Computed values

calcium molybdenum sulfide CaMoS4 (C2/m, monoclinic) / vdW-DF3-opt2 / average volume per atom 26.1 Å3/atom
magnesium beryllium sulfide MgBe3S4 (Pmn21, orthorhombic) / DFT-HSE06 / average volume per atom 16.2 Å3/atom
magnesium cobalt oxide Mg6CoO7 (R-3, rhombohedral) / DFT-HSE06 (remark: the magnetic order is undecided) / magnetization M 0.21 μB per atom
Cd2HgTe2Se (3 1 0) (Cmc21, orthorhombic) / r2SCAN+rVV10 / specific surface energy 0.32 J m⁻²
SnLa2RaOS (P4/nmm, tetragonal) / r2SCAN+rVV10 / E_f -2.17 eV per atom
uranium rhenium boride UReB4 (Pmmm, orthorhombic) / DFT-r2SCAN / average volume per atom 10.9 Å3/atom
Hf3Os2Pb2 (I4/mmm) / DFT-r2SCAN / magnetization M 0.00 μB per atom
rubidium copper oxide Rb5CuO3 (Immm, orthorhombic) / r2SCAN+rVV10 / D_calc 4.13 g/cc / cohesion energy 2.98 eV per atom
scandium hafnium nitride ScHf5N3 (C2/m, monoclinic), (1 1 1) face / DFT-r2SCAN / specific surface energy 2.35 J m⁻²
W-Ni-Pd compound WNiPd (Pmmn, orthorhombic), (1 0 2) face, non-spin-polarized / DFT-r2SCAN / specific surface energy 2.36 J m⁻²
silver(III) oxide (Fdd2, orthorhombic) / GW (G0W0 from r2SCAN) / calculated E_g 1.30 eV
Sr-In compound Sr3In (Pnma, orthorhombic) / DFT-r2SCAN / E_f -0.32 eV per atom
palladium lead telluride Pd6PbTe (Fm-3m, cubic), (1 1 1) face / DFT-r2SCAN (remark: on the Pd3Pb side of (111), next to Pd) / ΔE‡_diss(H2S*, r²SCAN) 0.21 eV / transition-state energy E_TS for dissociative adsorption of H2S (r²SCAN) -0.3 eV / adsorption energy ΔE_ads of H2S dissociated into neighboring fragments, calculated with r2SCAN -1.12 eV
tellurium dioxide (Ia-3, cubic) / DFT-HSE06 / calculated E_g 2.34 eV; vs observed: TeO2 (α, P41212): optical gap 3.75 eV
Be4SiN4 (Pnnm, orthorhombic) / DFT-HSE06 / calculated E_g 5.90 eV
strontium manganese iron arsenide Sr2MnFe3As4 (P42/mcm, tetragonal), (0 0 1) face / DFT-r2SCAN / work function Φ 1.26 eV
Ba2NdN2 (R-3m) / r2SCAN+rVV10 / area-weighted mean surface energy from the Wulff construction 0.47 J m⁻² / ECS flatness 1.28 / crystal elongation from the Wulff construction 1 / equilibrium morphology sphericity 0.91 / ΔE_f (5 nm particle) -0.906 eV per atom
manganese lead germanide Mn4PbGe (P4/nmm, tetragonal) / DFT-r2SCAN / D_calc 7.80 g/cc / cohesion energy 3.24 eV per atom / density of states at the Fermi level 0.738 per eV per atom
cobalt platinum phosphide CoPtP (Pnma, orthorhombic), (1 1 2) face, non-spin-polarized / DFT-r2SCAN / work function Φ 5.06 eV
PrSe2H (P63/m, hexagonal) / DFT-r2SCAN (remark: 4f moments left out) / magnetization M 0.00 μB per atom
LaNiRhGa2 (P4/nmm) / DFT-r2SCAN / E_f -0.74 eV per atom
tantalum antimonide Ta2Sb (P4/nmm, tetragonal) / r2SCAN+rVV10 / shear modulus 45 GPa / Young's modulus (Y) 111 GPa
Ti5ON4 (Immm, orthorhombic) / DFT-r2SCAN / D_calc 5.42 g/cc / energy above the convex hull of competing phases 35 meV/atom / cohesion energy 6.62 eV per atom / density of states at the Fermi level 0.50 per eV per atom
MgCdZn2S4 (Pmm2) / DFT-r2SCAN / calculated E_g 2.48 eV